Simulation summary

At the r2SCAN on HSE06 geometries level, the Mg-O pair (Mg(B)–O(N)) in h-boron nitride (#194) (at the measured lattice, charge -1, spin 1/2, about Cs symmetry, nucleus: N with 3 B at 1.43 to 1.48 Å, 1.48 Å from the atom with the most spin, mean of 2 alike) shows a quadrupole coupling eQVzz/h of ¹⁴N of -0.51 MHz and a net spin on the atom (in its Voronoi cell) of 0.043 electrons.